* CaRh2Ga2 (No. 139): r2SCAN atomic volume 18.1 A^3/atom
* Mg2InVN4 (No. 31): r2SCAN atomic volume 12.8 A^3/atom
* HfCo5B2 (No. 71): r2SCAN atomic volume 10.5 A^3/atom
* K5PtO2Te (No. 123): r²SCAN+rVV10 atomic volume 28.8 A^3/atom
* Y2Cu2O2TeSe (P4mm): r2SCAN atomic volume 17.5 A^3/atom
* KPbBr3 (No. 161): r²SCAN+rVV10 atomic volume 37.3 A^3/atom
* SrCa2S3 (No. 71): r2SCAN atomic volume 24.6 A^3/atom
* LaPtGe (No. 187): r2SCAN atomic volume 23.0 A^3/atom
* KHgMnBr6 (No. 163): r²SCAN+U+rVV10 atomic volume 32.3 A^3/atom
* Hf2Ni2Al (No. 65): r2SCAN atomic volume 16.1 A^3/atom
* Zr3TaS8 (No. 166): r²SCAN+rVV10 atomic volume 22.2 A^3/atom
* TlBaScCl6 (No. 163): r²SCAN+rVV10 atomic volume 31.6 A^3/atom